DFT results

compound; symmetry; system; theory; result
Cr2MnAs2; Imm2, #44; -; r²SCAN+rVV10; theoretical band gap 0.00 eV
Fe2MoO6; P-421m, #113; -; r²SCAN+U; density 5.11 g/cm³
Y9Si46; P321, #150; non-spin-polarized; r²SCAN; formation energy -0.29 eV/atom
Zn2PN3; Cc, #9; species: N2, start: crystal; r²SCAN; mass that the first step gives off as N2 20.6 %
ScFe2Ir4Zn; P4/mmm, #123; (111)-oriented surface; r²SCAN; surface energy 2.40 J/m2
NaCrTe2; P63/mmc; -; HSE; theoretical least direct gap 1.30 eV
Cr3SnC; Pm-3m, #221; -; r²SCAN; formation energy 0.06 eV/atom
CaFe2TeO6; Cmc21, #36; -; r²SCAN+U; "largest atomic moment 3.76 μB; magnetisation 0.00 T; lead of parallel spins over the best other order -197.3 meV per magnetic atom"
La2ScGa6; P-6m2; -; r²SCAN; formation energy -0.74 eV/atom
CuPt2ScO6; Cm; -; r²SCAN; theoretical band gap 0.00 eV
Zr3Ti2Fe2Pd4Sn5; P42/nmc, #137; (100)-oriented surface; r²SCAN; surface energy 1.70 J/m2
SrCu2RhN3; Pm, #6; -; r²SCAN; "density 5.08 g/cm³; energy above competing phases 141 meV/atom; cohesive energy 4.34 eV/atom; states at Fermi level 0.27 per eV per atom"
monocalcium silicate; Imma, #74; -; r²SCAN; magnetic moment 0.00 μB/atom
CuCoB2O5; P21/c, #14; -; r²SCAN+U; "density 4.14 g/cm³; energy above competing phases 71 meV/atom"
LiMnAs; P4/nmm; -; HSE; theoretical band gap 1.41 eV
TaOsIr; I41/amd, #141; -; r²SCAN; "density 20.49 g/cm³; energy above competing phases -20 meV/atom; cohesive energy 8.26 eV/atom; states at Fermi level 0.50 per eV per atom"